First-principles data

Task: estimate the DFT-r2SCAN result for a (112) slab of GaPt₃Er₄ [Pmm2].
Answer: E_surf 1.31 J m-2

Q: What does DFT-r2SCAN give for the (10-10) surface of Tl3PO4 [P63]?
A: The E_surf is 0.16 J m-2.

Task: estimate the DFT-r2SCAN result for AlZnP₂N₅ [Cm].
Answer: cell volume per atom 10.8 A^3/atom

Q: What does DFT-r2SCAN give for orthorhombic NbCaO₃?
A: The G-modulus is 82 GPa and the Young's modulus E is 214 GPa.